Within a collision-limit estimate on PBE0-D3(BJ), the gas-phase reaction TiCpCl3 → TiCpCl2 + Cl (remark: not checked against measurements) is found to have a log10(k∞,max/s⁻¹) at 200 °C of -19.7, a log10(k∞,max/s⁻¹) at 300 °C of -13.1 and a log10(k∞,max/s⁻¹) at 400 °C of -8.5.

Within a collision-limit estimate on r2SCAN-D4//PBE0-D3(BJ), the gas-phase reaction TaCl5(NHMe2) → TaCl5 + HNMe2 (remark: not checked against measurements) is found to have a log10(k∞,max/s⁻¹) at 200 °C of 5.8, a log10(k∞,max/s⁻¹) at 300 °C of 8.0 and a log10(k∞,max/s⁻¹) at 400 °C of 9.6.

the gas-phase reaction [InH2(SMe)]2 → 2 InH2(SMe) was studied in a collision-limit estimate on ωB97M(2)//PBE0-D3(BJ) (remark: not checked against measurements), where its log10(k∞,max/s⁻¹) at 200 °C equals 1.3, its log10(k∞,max/s⁻¹) at 300 °C equals 4.4 and its log10(k∞,max/s⁻¹) at 400 °C equals 6.6.

the gas-phase reaction Hf(OMe)3(OEt) → Hf(OMe)3 + OEt was studied in a collision-limit estimate on ωB97M(2)//PBE0-D3(BJ) (remark: not checked against measurements), where its log10(k∞,max/s⁻¹) at 200 °C equals -32.7, its log10(k∞,max/s⁻¹) at 300 °C equals -23.2 and its log10(k∞,max/s⁻¹) at 400 °C equals -16.5.

the gas-phase reaction Ti(CH2Ph)Cl3 → TiCl3 + CH2Ph was studied in a collision-limit estimate on r2SCAN-D4//PBE0-D3(BJ) (remark: not checked against measurements), where its log10(k∞,max/s⁻¹) at 200 °C equals -1.2, its log10(k∞,max/s⁻¹) at 300 °C equals 2.4 and its log10(k∞,max/s⁻¹) at 400 °C equals 4.9.

Within a collision-limit estimate on PBE0-D3(BJ), the gas-phase reaction Ba(nacnac)2 → Ba(nacnac) + nacnac (nacnac: N,N'-dimethyl-2,4-pentanediiminato) (remark: not checked against measurements) is found to have a log10(k∞,max/s⁻¹) at 200 °C of -18.9, a log10(k∞,max/s⁻¹) at 300 °C of -12.0 and a log10(k∞,max/s⁻¹) at 400 °C of -7.2.

Within a collision-limit estimate on PBE0-D3(BJ), the gas-phase reaction InMe2(SMe) → InMe2 + SMe (remark: not checked against measurements) is found to have a log10(k∞,max/s⁻¹) at 200 °C of -14.6, a log10(k∞,max/s⁻¹) at 300 °C of -8.8 and a log10(k∞,max/s⁻¹) at 400 °C of -4.8.

the gas-phase reaction [AgBr]2 → 2 AgBr was studied in a collision-limit estimate on ωB97M(2)//PBE0-D3(BJ) (remark: not checked against measurements), where its log10(k∞,max/s⁻¹) at 200 °C equals -4.4, its log10(k∞,max/s⁻¹) at 300 °C equals -0.7 and its log10(k∞,max/s⁻¹) at 400 °C equals 2.0.

Within a collision-limit estimate on r2SCAN-D4//PBE0-D3(BJ), the gas-phase reaction Zr(OMe)3(OtBu) → Zr(OMe)2(OtBu) + OMe (remark: not checked against measurements) is found to have a log10(k∞,max/s⁻¹) at 200 °C of -29.2, a log10(k∞,max/s⁻¹) at 300 °C of -20.6 and a log10(k∞,max/s⁻¹) at 400 °C of -14.5.

Within a collision-limit estimate on PBE0-D3(BJ), the gas-phase reaction InH3(SMe2) → InH3 + Me2S (remark: not checked against measurements) is found to have a log10(k∞,max/s⁻¹) at 200 °C of 9.1, a log10(k∞,max/s⁻¹) at 300 °C of 10.3 and a log10(k∞,max/s⁻¹) at 400 °C of 11.2.

the gas-phase reaction YCl2(OtBu) → YCl2 + OtBu was studied in a collision-limit estimate on ωB97M-V//PBE0-D3(BJ) (remark: not checked against measurements), where its log10(k∞,max/s⁻¹) at 200 °C equals -37.1, its log10(k∞,max/s⁻¹) at 300 °C equals -27.4 and its log10(k∞,max/s⁻¹) at 400 °C equals -20.5.

the gas-phase reaction Cr(CO)5(thf) → Cr(CO)5 + THF (thf: tetrahydrofuran) was studied in a collision-limit estimate on r2SCAN-D4//PBE0-D3(BJ) (remark: not checked against measurements), where its log10(k∞,max/s⁻¹) at 200 °C equals 7.2, its log10(k∞,max/s⁻¹) at 300 °C equals 9.2 and its log10(k∞,max/s⁻¹) at 400 °C equals 10.6.

the gas-phase reaction GeH2I2 → GeHI2 + H was studied in a collision-limit estimate on ωB97M-V//PBE0-D3(BJ) (remark: not checked against measurements), where its log10(k∞,max/s⁻¹) at 200 °C equals -17.8, its log10(k∞,max/s⁻¹) at 300 °C equals -11.7 and its log10(k∞,max/s⁻¹) at 400 °C equals -7.4.

the gas-phase reaction Zr(NMe2)3(Me-amd) → Zr(NMe2)2(Me-amd) + NMe2 (Me-amd: N,N'-dimethylacetamidinato) was studied in a collision-limit estimate on ωB97M-V//PBE0-D3(BJ) (remark: not checked against measurements), where its log10(k∞,max/s⁻¹) at 200 °C equals -18.7, its log10(k∞,max/s⁻¹) at 300 °C equals -11.9 and its log10(k∞,max/s⁻¹) at 400 °C equals -7.2.

Within a collision-limit estimate on r2SCAN-D4//PBE0-D3(BJ), the gas-phase reaction GeMe3(OCH2CF3) → GeMe3 + OCH2CF3 (remark: not checked against measurements) is found to have a log10(k∞,max/s⁻¹) at 200 °C of -22.3, a log10(k∞,max/s⁻¹) at 300 °C of -15.0 and a log10(k∞,max/s⁻¹) at 400 °C of -9.8.

the gas-phase reaction GaH2(OEt) → GaH(OEt) + H was studied in a collision-limit estimate on r2SCAN-D4//PBE0-D3(BJ) (remark: not checked against measurements), where its log10(k∞,max/s⁻¹) at 200 °C equals -18.5, its log10(k∞,max/s⁻¹) at 300 °C equals -12.3 and its log10(k∞,max/s⁻¹) at 400 °C equals -8.0.

Within a collision-limit estimate on ωB97M-V//PBE0-D3(BJ), the gas-phase reaction NbF4(OH) → NbF4 + OH (remark: not checked against measurements) is found to have a log10(k∞,max/s⁻¹) at 200 °C of -27.5, a log10(k∞,max/s⁻¹) at 300 °C of -19.6 and a log10(k∞,max/s⁻¹) at 400 °C of -14.0.

Within a collision-limit estimate on ωB97M-V//PBE0-D3(BJ), the gas-phase reaction SnCl3(NSi2H6) → SnCl3 + NSi2H6 (NSi2H6: disilylamido) (remark: not checked against measurements) is found to have a log10(k∞,max/s⁻¹) at 200 °C of -16.0, a log10(k∞,max/s⁻¹) at 300 °C of -9.8 and a log10(k∞,max/s⁻¹) at 400 °C of -5.4.

Within a collision-limit estimate on r2SCAN-D4//PBE0-D3(BJ), the gas-phase reaction Si(OMe)3(O2CH) → Si(OMe)3 + O2CH (remark: not checked against measurements) is found to have a log10(k∞,max/s⁻¹) at 200 °C of -33.5, a log10(k∞,max/s⁻¹) at 300 °C of -24.3 and a log10(k∞,max/s⁻¹) at 400 °C of -17.8.

the gas-phase reaction Al(CH2tBu)Cl2 → AlCl2 + CH2tBu was studied in a collision-limit estimate on ωB97M-V//PBE0-D3(BJ) (remark: not checked against measurements), where its log10(k∞,max/s⁻¹) at 200 °C equals -18.4, its log10(k∞,max/s⁻¹) at 300 °C equals -11.7 and its log10(k∞,max/s⁻¹) at 400 °C equals -7.0.

Within a collision-limit estimate on ωB97M(2)//PBE0-D3(BJ), the gas-phase reaction Fe(dmae)3 → Fe(dmae)2 + dmae (dmae: 2-dimethylaminoethoxo) (remark: not checked against measurements; a ground state's spin is unsure) is found to have a log10(k∞,max/s⁻¹) at 200 °C of -8.2, a log10(k∞,max/s⁻¹) at 300 °C of -3.0 and a log10(k∞,max/s⁻¹) at 400 °C of 0.5.

the gas-phase reaction Zn(GeH3)Cl → ZnCl + GeH3 was studied in a collision-limit estimate on ωB97M(2)//PBE0-D3(BJ) (remark: not checked against measurements), where its log10(k∞,max/s⁻¹) at 200 °C equals -14.6, its log10(k∞,max/s⁻¹) at 300 °C equals -9.0 and its log10(k∞,max/s⁻¹) at 400 °C equals -5.0.

Within a collision-limit estimate on CCSD(T)//PBE0-D3(BJ), the gas-phase reaction In(NHMe)3 → In(NHMe)2 + NHMe (remark: not checked against measurements) is found to have a log10(k∞,max/s⁻¹) at 200 °C of -9.9, a log10(k∞,max/s⁻¹) at 300 °C of -4.8 and a log10(k∞,max/s⁻¹) at 400 °C of -1.2.

Within a collision-limit estimate on CCSD(T)//PBE0-D3(BJ), the gas-phase reaction B(SiH3)Cl2 → BCl2 + SiH3 (remark: not checked against measurements) is found to have a log10(k∞,max/s⁻¹) at 200 °C of -21.7, a log10(k∞,max/s⁻¹) at 300 °C of -14.9 and a log10(k∞,max/s⁻¹) at 400 °C of -10.1.

Within a collision-limit estimate on ωB97M(2)//PBE0-D3(BJ), the gas-phase reaction Ti(MeCp)(NEtMe)3 → Ti(MeCp)(NEtMe)2 + NEtMe (remark: not checked against measurements) is found to have a log10(k∞,max/s⁻¹) at 200 °C of -11.3, a log10(k∞,max/s⁻¹) at 300 °C of -5.6 and a log10(k∞,max/s⁻¹) at 400 °C of -1.7.

Within a collision-limit estimate on ωB97M-V//PBE0-D3(BJ), the gas-phase reaction In(OSiMe3)3 → In(OSiMe3)2 + OSiMe3 (remark: not checked against measurements) is found to have a log10(k∞,max/s⁻¹) at 200 °C of -20.0, a log10(k∞,max/s⁻¹) at 300 °C of -12.8 and a log10(k∞,max/s⁻¹) at 400 °C of -7.8.

Within a collision-limit estimate on PBE0-D3(BJ), the gas-phase reaction Sr(dmamp)2 → Sr(dmamp) + dmamp (dmamp: 1-dimethylamino-2-methyl-2-propoxo) (remark: not checked against measurements) is found to have a log10(k∞,max/s⁻¹) at 200 °C of -23.0, a log10(k∞,max/s⁻¹) at 300 °C of -15.3 and a log10(k∞,max/s⁻¹) at 400 °C of -9.8.

the gas-phase reaction SiMe2(NMe2)2 → SiMe(NMe2)2 + Me was studied in a collision-limit estimate on r2SCAN-D4//PBE0-D3(BJ) (remark: not checked against measurements), where its log10(k∞,max/s⁻¹) at 200 °C equals -19.7, its log10(k∞,max/s⁻¹) at 300 °C equals -12.9 and its log10(k∞,max/s⁻¹) at 400 °C equals -8.2.

the gas-phase reaction Ir(nacnac)3 → Ir(nacnac)2 + nacnac (nacnac: N,N'-dimethyl-2,4-pentanediiminato) was studied in a collision-limit estimate on ωB97M(2)//PBE0-D3(BJ) (remark: not checked against measurements), where its log10(k∞,max/s⁻¹) at 200 °C equals -18.6, its log10(k∞,max/s⁻¹) at 300 °C equals -11.3 and its log10(k∞,max/s⁻¹) at 400 °C equals -6.1.

the gas-phase reaction BiCl2(OMe) → BiCl2 + OMe was studied in a collision-limit estimate on PBE0-D3(BJ) (remark: not checked against measurements), where its log10(k∞,max/s⁻¹) at 200 °C equals -7.7, its log10(k∞,max/s⁻¹) at 300 °C equals -3.1 and its log10(k∞,max/s⁻¹) at 400 °C equals 0.1.

Within a collision-limit estimate on ωB97M(2)//PBE0-D3(BJ), the gas-phase reaction Ru(C6H6)(cod) → Ru(cod) + C6H6 (cod: 1,5-cyclooctadiene) (remark: not checked against measurements; far from the other functionals) is found to have a log10(k∞,max/s⁻¹) at 200 °C of -13.8, a log10(k∞,max/s⁻¹) at 300 °C of -8.1 and a log10(k∞,max/s⁻¹) at 400 °C of -4.0.

Within a collision-limit estimate on ωB97M(2)//PBE0-D3(BJ), the gas-phase reaction NiCp(allyl) → Ni(allyl) + Cp (remark: not checked against measurements; far from the other functionals) is found to have a log10(k∞,max/s⁻¹) at 200 °C of -33.0, a log10(k∞,max/s⁻¹) at 300 °C of -23.7 and a log10(k∞,max/s⁻¹) at 400 °C of -17.1.